- AsIn₆N₂PSb₂ (space group No. 8): DFT-LDA (remark: doubtful: it includes the strain energy of another functional's geometry) formation energy referenced to the P3m1 phases of In₃NAsSb and In₃NPSb 0.045 meV per atom